Calculated properties

[PBEsol] GaAlNP in P3m1, (11-20) surface, 3.5 Å film: surface energy = 0.41 J m⁻²
[r²SCAN] SrAg2SbAs(100) slab in No. 129, thickness t = 4.6 Å: surface energy = 0.57 J m⁻²
[PBEsol] CaAuAl in P-62m, (10-10) surface, 18.5 Å film: surface energy = 0.98 J m⁻²
[LDA] Li3AcBi2(11-20) slab in No. 164, thickness t = 9.5 Å (remark: doubtful: it includes the strain energy of another functional's geometry): surface energy = 0.71 J m⁻²
[HSE12] MnNi3Zn2(10-10) slab in No. 164, thickness t = 10.4 Å (remark: doubtful: it includes the strain energy of another functional's geometry): surface energy = 1.81 J m⁻²
[PBEsol+D3(BJ)] InGaAlAs3 in P3m1, (11-20) surface, 8.2 Å film (remark: doubtful: it includes the strain energy of another functional's geometry): surface energy = 0.91 J m⁻²
[HISS] V4InC2As in P-6m2, (11-20) surface, 6.0 Å film (remark: doubtful: it includes the strain energy of another functional's geometry): surface energy = 2.36 J m⁻²
[HSE06] Mg2PdAu6 in C2/m, (010) surface, 7.9 Å film (remark: doubtful: it includes the strain energy of another functional's geometry): surface energy = 1.14 J m⁻²
[MS-B86bl] LaYNi2Ge4(110) slab in No. 38, thickness t = 4.4 Å (remark: doubtful: it includes the strain energy of another functional's geometry): surface energy = 1.25 J m⁻²
[r²SCAN] LaZnNiGe2(100) slab in No. 119, thickness t = 4.1 Å: surface energy = 1.25 J m⁻²
[PBEsol] NaIO3 in Pnma, (100) surface, 6.4 Å film: surface energy = 0.30 J m⁻²
[PBEsol] V2PdAgS4(11-20) slab in No. 164, thickness t = 6.2 Å: surface energy = 1.20 J m⁻²
[PBEsol] CdHgZn3Te5(11-20) slab in No. 160, thickness t = 6.6 Å: surface energy = 0.28 J m⁻²
[PET-MAD-S 1.6 (machine-learned potential)] Sc6Cu5Zn in Cmmm, (010) surface, 13.7 Å film: surface energy = 1.43 J m⁻²
[SevenNet-0 (machine-learned potential)] Ta2Co2Al(100) slab in No. 127, thickness t = 13.6 Å: surface energy = 2.09 J m⁻²
[r2SCAN+D3(BJ)] Bi2Ti2O7(110) slab in No. 12, thickness t = 11.2 Å: surface energy = 0.66 J m⁻²
[LDA] Al6PAs5(100) slab in No. 5, thickness t = 6.0 Å (remark: doubtful: it includes the strain energy of another functional's geometry): surface energy = 0.96 J m⁻²
[BLYP] MgZrPtAg(110) slab in No. 216, thickness t = 9.3 Å (remark: doubtful: it includes the strain energy of another functional's geometry): surface energy = 0.68 J m⁻²
[PET-OMat-S (machine-learned potential)] Cs2NaCrF6(110) slab in No. 225, thickness t = 9.2 Å: surface energy = 0.33 J m⁻²
[r2SCAN+D3(BJ)-ATM] Cs2RbNbOF5 in I4mm, (100) surface, 13.3 Å film: surface energy = 0.35 J m⁻²
[BEEF-vdW] La2YIn3Te6(010) slab in No. 12, thickness t = 13.3 Å (remark: doubtful: it includes the strain energy of another functional's geometry): surface energy = 0.48 J m⁻²
[mBEEF] Hg2ZnSTe2(100) slab in No. 119, thickness t = 10.9 Å (remark: doubtful: it includes the strain energy of another functional's geometry): surface energy = 0.17 J m⁻²
[PET-OMat-S (machine-learned potential)] Ba3Zn2Ge4(110) slab in No. 12, thickness t = 8.2 Å: surface energy = 0.54 J m⁻²
[optB88-vdW] La2CoPtO6 in P21/c, (010) surface, 8.7 Å film (remark: doubtful: it includes the strain energy of another functional's geometry): surface energy = 1.29 J m⁻²
[HSE06] Ta3NbV(100) slab in No. 12, thickness t = 6.6 Å (remark: doubtful: it includes the strain energy of another functional's geometry): surface energy = 2.82 J m⁻²
[r2SCAN+SOC] Pd2Au3CuSn6(10-10) slab in No. 164, thickness t = 7.2 Å (remark: doubtful: it includes the strain energy of another functional's geometry): surface energy = 0.81 J m⁻²
[r²SCAN] SrAuP(100) slab in No. 119, thickness t = 6.4 Å: surface energy = 1.00 J m⁻²
[SOGGA] PuPt2Si2(100) slab in No. 129, thickness t = 4.2 Å (remark: not the ground state; doubtful: it includes the strain energy of another functional's geometry): surface energy = 1.70 J m⁻²
[HSE06] TiGeN2O(010) slab in No. 9, thickness t = 6.0 Å: surface energy = 1.47 J m⁻²
[r²SCAN] Li2RaSnSe4(100) slab in No. 121, thickness t = 3.6 Å: surface energy = 0.38 J m⁻²
[PET-OMAD-S (machine-learned potential)] KBiSTe(11-20) slab in No. 160, thickness t = 8.6 Å: surface energy = 0.30 J m⁻²
[HSE06] Ca2NCl(11-20) slab in No. 194, thickness t = 3.6 Å: surface energy = 0.69 J m⁻²